Calculations on GeSi3C3Sn [Pm] with HSE06 yield a density of electronic states g(E) within roughly 0.4 eV on either side of the Fermi level of 0.036 states/eV per atom. Calculations on vanadium substituting for tantalum (12-fold site) in Ta$_{3}$B$_{2}$ [P4/mbm] (site fraction 1/18) with HSE06 (remark: doubtful: it includes the strain energy of another functional's geometry) yield a substitutional energy of -0.28 eV. With PBEsol, we obtain for Sr$_{K}$ in KTlCl$_{2}$ [P4/mmm] (site fraction 1/8) a substitutional energy of -0.23 eV. Calculations on Mn$_{2}$SnF$_{6}$ [P$\bar{3}$1m] with r2SCAN yield a net magnetic moment μ of 1.11 μ_B/atom. With r2SCAN, we obtain for Sb substituting for Co in B20 CoSi [P213] (1 in 16) a substitutional energy of 6.89 eV. Calculations on the (11-20) surface of Ta2W3Mo4 [P-3m1] (6.7 Å film) with r2SCAN+SOC yield a WF of 4.75 eV. Calculations on Se substituting for Cl (site 2 of 4) in AgCl [R3m] (1 in 16) with r2SCAN+rVV10 (remark: doubtful: it includes the strain energy of another functional's geometry) yield a substitutional energy of 1.31 eV. With r2SCAN, we obtain for a CaMnFeGe$_{2}$(100) slab [I$\bar{4}$m2] (thickness t = 3.9 Å) a density of electronic states g(E) within roughly 0.2 eV on either side of the Fermi level of 0.464 states/eV per atom, a DOS spin polarization near E$_{F}$ of 32.67 % and a largest on-site spin moment of 3.452 μB. With rMS-RPBEl, we obtain for an ordered Ge$_{0.5}$Si$_{0.5}$C(100) slab [Ama2] (thickness t = 5.3 Å) a calculated minimum direct band gap of 0.446 eV. Calculations on a neutral Y-on-Mo antisite in Y3MoC3 [Cmcm] (28-atom cell) with MS-PBEl yield a density of electronic states g(E) within roughly 0.4 eV on either side of the Fermi level of 0.356 states/eV per atom. Calculations on Zr2TeSe [Pmc21] with r2SCAN yield a formation energy from the elements of -1.20 eV/atom. With r2SCAN, we obtain for an ordered LaP$_{0.2}$As$_{0.8}$(010) slab [Immm] (thickness t = 9.1 Å) an electron affinity of 3.64 eV.